Computed values

Crystal  Case  Functional  Remark  Result
bare Rh(111) slab  Co atom (in C10H10Co2O4; bonded to 4 C, and to 3 Rh of the surface) of reacted dicobalt hexacarbonyl tert-butylacetylene (split into C10H10Co2O4 (on Rh) and 2 × CO (on Rh)), adsorbed at a surface density of 1.01 × 10¹⁴ per cm²  PBEsol ΔSCF on r2SCAN+rVV10 geometries  not checked against measurements; other products may be lower; less sure for a transition metal in a compound  core-level Co 2p3/2 binding-energy shift (relative to Co bonded to 5 C and Co in gaseous CCTBA, after adding the adsorbate-free surface's work function) -2.73 eV
bare Co(0001) slab  surface Co atom (bonded to 9 Co, and to Si of the adsorbate; 0.1 Å below the adsorbate-free surface's top heavy atom) beside reacted Si(nPr)Cl3 (split into C3H7ClSi (on Co) and 2 × Cl (on Co)), adsorbed at a surface density of 1.19 × 10¹⁴ per cm²  RPBE ΔSCF on r2SCAN+rVV10 geometries  its lab check passed, but had no case like this; other products may be lower; about the mean of a spin-split line  EB(Co 2p3/2) − EB(substrate Co 2p3/2) 0.04 eV
clean Si-Co-Si trilayer-terminated CoSi2(111)  surface Co atom (bonded to 7 Si, and to Si of the adsorbate; 0.5 Å below the adsorbate-free surface's top heavy atom) beside reacted SiH2(NEt2)2 (split into C8H21N2Si (on Co and Si) and H (on Co)), adsorbed at a surface density of 0.91 × 10¹⁴ per cm²  r2SCAN ΔSCF on r2SCAN+rVV10 geometries  its lab check passed, but had no case like this; other products may be lower  EB(Co 2p3/2) − EB(substrate Co 2p3/2) 0.33 eV; Co 2p3/2 XPS shift due to initial-state effects, measured from the substrate's own peak 0.34 eV; final-state component of the Co 2p3/2 CLS (referenced to the substrate line) -0.01 eV
bare Mo(110) slab  Co atom (in C5H5Co; bonded to 5 C, and to 4 Mo of the surface) of the adsorbed product of the step Co(C5H5)(CO)* → Co(C5H5)* + CO* (earlier: CoCp(CO)2 dissociates at its bond to CO), adsorbed at a surface density of 0.89 × 10¹⁴ per cm²  PBEsol ΔSCF on r2SCAN+rVV10 geometries  not checked against measurements; the product may have lower forms; less sure for a transition metal in a compound  core-level Co 2p3/2 binding-energy shift (relative to Co bonded to 7 C in gaseous CoCp(CO)2, after adding the adsorbate-free surface's work function) -3.03 eV
bare Si(100) slab with p(2×2) dimer buckling  Co atom (bonded to 6 C, and to Si of the surface) of intact adsorbed CoCp(CO)2, adsorbed at a surface density of 0.85 × 10¹⁴ per cm²  PBEsol ΔSCF on r2SCAN+rVV10 geometries  not checked against measurements; partly dissociated, with a bond stretched by over 18%; less sure, as electrons probably drifted into a level that the hole pulls down; less sure for a transition metal in a compound  core-level Co 2p3/2 binding-energy shift (relative to Co bonded to 7 C in gaseous CoCp(CO)2) -0.45 eV
(2×2) phase of fcc-site O on Ir(111) at 1/4 ML coverage  Co atom (in C6H5CoO; bonded to 6 C, and to 2 Ir of the surface) of reacted CoCp(CO)2 (split into C6H5CoO (on Ir) and CO (on Ir)), adsorbed at a surface density of 0.98 × 10¹⁴ per cm²  PBEsol ΔSCF on r2SCAN+rVV10 geometries  not checked against measurements; other products may be lower; less sure for a transition metal in a compound  core-level Co 2p3/2 binding-energy shift (relative to Co bonded to 7 C in gaseous CoCp(CO)2, after adding the adsorbate-free surface's work function) -1.82 eV